Simulation summary

zinc-blende BeS, under biaxial strain of -1% in the (001) plane by LDA (VWN) → average electron effective mass 0.36 m_0
Hg₂MgTe₆Zn₃ (Pmm2), at a pressure of 4 GPa by HSE06 → average electron effective mass 0.11 m_0
CdMgO₄Zn₂ (Pm) by r²SCAN → average electron effective mass 0.22 m_0
Cu6TaVTe8 (P-4m2) by TASK (remark: doubtful) → average electron effective mass 1.32 m_0
BGaN₂ (P6̄m2), at a pressure of 3 GPa by rev-vdW-DF2 → average electron effective mass 0.43 m_0
NaZnCoH6 (P312) by PBEsol → average electron effective mass 0.89 m_0
BClBrI (P21/m) by rev-vdW-DF2 → average electron effective mass 1.91 m_0
GaAlSe3 (Cmc21), +1% uniaxial strain along [001] by BEEF-vdW (remark: doubtful: it relaxed to a cell whose proportions differ from the given one's by over 8%) → average electron effective mass 0.21 m_0